compound; symmetry; theory; bulk modulus B_0 [GPa]
PtCuAl; Imm2; PET-OMAD-S (machine-learned potential); 173